We ran PET-MAD-S 1.6 (machine-learned potential) on Ta₂WMo₂ intermetallic in No. 12 (under biaxial strain of +1.5% in the (001) plane) and found that its total energy per atom referenced to zero strain is 6.786 meV atom⁻¹ and its ⟨σ∥⟩ (tension positive) is 4.386 GPa.
We ran GGA-PBEsol on hafnium zirconium silicide (HfZr₃Si₄) in No. 47 and found that its DOS within ~0.2 eV of EF is 0.453 states/eV per atom.
We ran GGA-PBEsol on a 2D form of Sb₂SeTe₂ (biaxially strained in plane by +2.4%) and found that its total energy per atom referenced to zero strain is 8.352 meV atom⁻¹ and its mean in-plane 2D stress (positive = tensile) is 1.821 N/m.
We ran GW (G0W0@PBE) on wurtzite AlN in P63mc and found that its calculated energy band gap is 5.78 eV. Measurements on it find a band gap of 6.2 eV (adamantine, 300 K).
We ran MACE-MPA-0 (machine-learned potential) on tin strontium hafnium oxide (SnSrHf₂O₆) in No. 25 and found that its B0 is 138 GPa.
When sodium silicide (NaSi) in No. 15 (under biaxial strain of +2.4% in the (001) plane) is calculated with HSE06@PBE, the calculated energy band gap is 1.67 eV.
We ran rev-vdW-DF2 on molybdenum rhenium tin sulfide (MoReSn₂S₈) in No. 25 and found that its volume per atom is 20.7 A^3/atom.
We ran r2SCAN+D3(BJ) on ZnGa2S4 in I-42m and found that its volume per atom is 20.3 A^3/atom.
When barium lead titanium oxide (BaPbTi₂O₆) in No. 99 is calculated with HSE03, the calculated energy band gap is 2.92 eV.
We ran GGA-PBE on PbSnSeTe in No. 123 (under biaxial strain of +3.6% in the (001) plane) and found that its volume per atom is 33.8 A^3/atom.
We ran LDA on zirconium sulfide (ZrS₂) in No. 225 (remark: doubtful: it includes the strain energy of another functional's geometry) and found that its total energy with respect to the P42/nmc structure is 52.86 meV atom⁻¹.
We ran PBE+D3 on Zn₂SnGeO₆ in No. 146 and found that its electron band mass is 0.19 m₀.
When strontium ruthenium niobium oxide (Sr₂RuNbO₆) in No. 87 (under biaxial strain of -1.6% in the (001) plane) is calculated with GGA-PBEsol, the net spin moment is 0.10 μ_B/atom.
When PbS₂O₅ in No. 14 (fixed PbSe₂O₅ cell) is calculated with GGA-PBEsol, the electron band mass is 2.27 m₀.
When tantalum niobium carbide (Ta₄Nb₃C₇) in No. 166 (under biaxial strain of -1.5% in the (0001) plane) is calculated with GGA-PBEsol, the DOS within ~0.4 eV of EF is 0.329 states/eV per atom, the total energy per atom referenced to zero strain is 10.26 meV atom⁻¹ and the ⟨σ∥⟩ (tension positive) is -9.885 GPa.
We ran r²SCAN on Zr4HfO10 in R-3m and found that its electron band mass is 0.91 m₀.
We ran PW91 on a 2D form of BiSbSe₂Te and found that its VBM depth below vacuum is 5.64 eV.
We ran GGA-PBEsol on antiperovskite Sr₃PbO in No. 221 and found that its calculated density is 6.006 g/cm3, its mean nearest-neighbour distance is 2.773 Å, its a-axis lattice constant is 5.122 Å and its average distance from the Sr site to its 2 nearest neighbors is 2.561 Å. Experimentally, it has a = 5.15 Å (antiperovskite).
When rutile SnO₂ in No. 136 (uniaxial strain ∥ [001]: +3%) is calculated with GGA-PBE, the frequency of the lowest Γ-point optical mode (negative values denote imaginary frequencies) is 113.0 cm⁻¹.
We ran GGA-PBE on Yb₂SO in No. 123 (under biaxial strain of -2% in the (001) plane) (remark: 4f levels left out) and found that its total energy per atom referenced to zero strain is 10.07 meV atom⁻¹ and its ⟨σ∥⟩ (tension positive) is -4.709 GPa.
We ran AM05 on TaNi₂ intermetallic in No. 139 and found that its DOS within ~0.2 eV of EF is 0.448 states/eV per atom and its mean carrier speed at the Fermi energy is 4.014 10⁵ m/s.
When TiNbRu2 in Fm-3m is calculated with GGA-PBEsol (remark: without LO-TO splitting), the highest phonon wavenumber at q = 0 (without LO–TO splitting) is 218 cm⁻¹.
We ran GGA-PBE on Fe₂SSe in No. 11 (uniaxial strain ∥ [100]: -1%) and found that its longest Fe bond length in the first coordination shell is 2.768 Å and its mean ε_trans is 0.396 %.
We ran r²SCAN on Pd3PtGe2Si2 in Pm (+1% uniaxial strain along [100], other dimensions held) and found that its calculated energy band gap is 0.00 eV.
We ran MACE-MPA-0+D3(BJ) (machine-learned potential) on ZrGeSi₂O₈ in No. 5 (50% unlike-species pairs, C2 ordering) and found that its volume per atom is 14.8 A^3/atom.
We ran PET-OMAD-S (machine-learned potential) on body-centered tetragonal ZnO and found that its frequency of the lowest Γ-point optical mode (negative values denote imaginary frequencies) is 50.23 cm⁻¹.
When Sc₃SiVO₉ in No. 173 is calculated with r²SCAN, the net spin moment is 0.00 μ_B/atom.
When IrNi3Cu2Al4 in P3m1 is calculated with AM05, the DOS within ~0.2 eV of EF is 0.511 states/eV per atom.
When GaAlPSb in No. 160 (under biaxial strain of +3% in the (101̄0) plane) is calculated with PET-OMat-S (machine-learned potential), the frequency of the lowest Γ-point optical mode (negative values denote imaginary frequencies) is 72.94 cm⁻¹.
When ScAlO3 in C2/m (+1.5% biaxial strain in the (001) plane) is calculated with rigid-ion Morse (force field), the total energy per atom referenced to zero strain is 5.118 meV atom⁻¹ and the ⟨σ∥⟩ (tension positive) is 5.087 GPa.
When wurtzite GaSb in No. 186 is calculated with LDA, the B0 is 53 GPa. Experimentally, GaSb (4-coordinated, F-43m) has a bulk modulus of 56.1 GPa.
We ran HSE on a 2D form of HfSSe and found that its calculated direct band gap is 1.455 eV.